Computed values

aqueous-phase redox equilibrium [VCl2(H2O)4]⁺ + e⁻ ⇌ [VCl2(H2O)4]⁰ by PBE0-D3(BJ)/SMD//B3LYP-D4 with no outer waters and a literature proton hydration energy (remark: the same calculation in ωB97M-V/SMD missed its lab check; the method's mean absolute error on like measurements is 0.38 V) -> standard redox potential (vs. SHE) 0.08 V
the aqueous half-reaction [Sn(OH)2(H2O)4]²⁺ + 2 H⁺ + 2 e⁻ ⇌ [Sn(H2O)5]²⁺ + H2O by DLPNO-CCSD(T)/CBS//B3LYP-D4 plus ωB97M-V/SMD solvation with no outer waters (remark: the same calculation in ωB97M-V/SMD missed its lab check; the method's mean absolute error on like measurements is 0.29 V) -> standard redox potential (vs. SHE) 0.44 V
aqueous half-reaction [Au(C2O4)(OH)(H2O)] + 2 e⁻ ⇌ [Au(C2O4)(OH)]²⁻ + H2O, ligand, in any protonation state: oxalate by r²SCAN-D4/SMD//B3LYP-D4 with no outer waters and a literature proton hydration energy (remark: the same calculation in ωB97M-V/SMD missed its lab check; the method's mean absolute error on like measurements is 0.26 V) -> standard redox potential (vs. SHE) 0.73 V
aqueous half-reaction [Sb(OH)5(H2O)] + 2 H⁺ + 2 e⁻ ⇌ [Sb(OH)3] + 3 H2O by ωB97M-V/SMD//B3LYP-D4 with 12 explicit outer waters (remark: the method's mean absolute error on like measurements is 0.19 V) -> standard redox potential (vs. SHE) 0.55 V